Relaxed structures from a DFT study of Ag on Ti's site in SrTiO3 (I4/mcm)

They can include metastable forms, forms that only their symmetry keeps from distorting, and reference structures, such as a clean host or a free molecule. Many lattices were held, and may come from another functional. Learned potentials proposed many of the starting structures, and made any amorphous part.

A supercell with the defect (1 Ag, 78 O, 26 Sr and 25 Ti atoms, charge -2, net moment 1 μB), relaxed in HSE06:
130
Lattice="11.0356 -5.5178 0 8.2767 8.2767 3.913 -2.7588 2.759 11.7386" pbc="T T T"
Sr 11.034 -2.751 1.949
O 8.415 -2.69 1.938
O 10.937 -0.067 1.935
Sr 2.793 -0.023 1.96
O 5.375 -0.049 1.959
Sr 8.287 -0.01 1.968
Sr 5.559 2.735 1.953
O 2.967 2.938 1.979
O 6.719 6.823 3.604
O 1.331 1.406 3.737
O 12.359 1.439 3.739
O 6.919 -1.337 3.836
O 6.849 1.395 3.8
Ti 8.253 -2.796 3.947
O 12.443 -1.347 3.873
Ti 5.542 0.004 3.902
Ti 11.019 -0.009 3.942
O 4.071 1.33 3.939
O 9.599 1.31 3.934
Ti 13.755 2.744 3.935
Ti 2.804 2.786 3.877
Ti 8.298 2.78 3.909
O 6.92 4.135 3.89
O 12.475 4.167 3.855
Ti 5.513 5.533 3.925
Ti 11.045 5.54 3.886
Ag 8.277 8.275 3.912
O 4.17 -1.43 4.027
O 9.7 -1.405 4.029
O 15.088 1.291 3.956
O 9.709 4.041 4.04
O 15.217 4.097 4.02
O 9.659 6.739 4.015
O 9.615 -4.157 4.051
O 4.154 4.062 4.15
O 8.084 -2.796 5.806
Sr 11.047 -2.759 5.843
Sr 8.242 0.006 5.845
O 5.603 0.065 5.849
O 11.209 0.126 5.834
O 13.678 2.687 5.844
Sr 2.796 0 5.858
Sr 13.797 0.005 5.886
O 2.59 2.657 5.887
O 8.179 2.692 5.871
Sr 5.548 2.752 5.877
Sr 11.033 2.762 5.886
Sr 16.509 2.762 5.88
Sr 8.303 5.516 5.88
O 11.178 5.523 5.895
Sr 13.79 5.519 5.87
O 5.674 5.62 5.889
O 7.957 8.059 6.114
O 9.661 -1.301 7.504
O 15.156 4.172 7.631
O 4.088 4.153 7.685
O 9.623 4.164 7.718
Ti 8.257 -2.783 7.824
O 6.845 -1.393 7.833
Ti 5.512 -0.016 7.838
Ti 10.992 -0.043 7.819
O 4.158 1.424 7.765
O 9.7 1.421 7.79
O 15.216 1.402 7.785
Ti 2.792 2.774 7.778
Ti 8.277 2.759 7.831
Ti 11.041 5.534 7.818
Ti 5.561 5.56 7.842
O 9.71 6.907 7.814
Ti 8.296 8.302 7.827
O 6.932 1.35 7.926
Ti 13.762 2.744 7.878
O 1.341 4.112 7.86
O 6.856 4.093 7.853
O 12.398 4.09 7.88
O 1.4 1.342 8.015
O 12.469 1.361 7.961
O 6.895 6.815 8.144
O 8.597 -2.544 9.536
O 5.377 -0.009 9.75
O 10.883 -0.104 9.755
Sr 2.762 -0.002 9.783
Sr 8.251 0.002 9.776
Sr 0.046 2.755 9.773
O 2.877 2.827 9.8
Sr 5.52 2.755 9.769
O 8.377 2.822 9.77
Sr 11.007 2.766 9.777
O 13.966 2.858 9.757
O 5.347 5.387 9.81
O 10.953 5.449 9.794
Sr 2.757 5.512 9.769
Sr 8.312 5.513 9.81
Sr 13.757 5.518 9.794
Sr 5.509 8.275 9.809
O 8.471 8.311 9.842
O 12.402 1.452 11.497
O 6.894 -1.225 11.633
O 1.337 1.418 11.627
O 6.847 1.473 11.604
O 6.856 6.919 11.617
O 12.385 6.944 11.617
O 6.94 9.672 11.598
Ti 11.042 -0.014 11.736
Ti 2.799 2.773 11.721
O 1.468 4.224 11.69
O 6.958 4.202 11.708
O 12.485 4.184 11.706
Ti 5.535 5.528 11.719
Ti 8.299 8.314 11.706
Ti 5.51 -0.023 11.769
O 4.08 1.347 11.79
O 9.636 1.379 11.753
Ti 8.254 2.738 11.752
Ti 13.749 2.732 11.781
O 9.706 4.118 11.844
Ti 11.012 5.515 11.754
O 4.113 6.861 11.772
O 9.636 6.851 11.811
O 4.196 4.075 11.906
O 15.224 4.108 11.911
O 9.836 -1.309 12.042
O 13.587 2.577 13.666
Sr 10.995 2.782 13.701
Sr 8.266 5.528 13.686
Sr 13.761 5.54 13.693
O 5.619 5.58 13.707
O 11.181 5.564 13.684
O 8.141 8.206 13.709
Sr 5.521 8.266 13.704
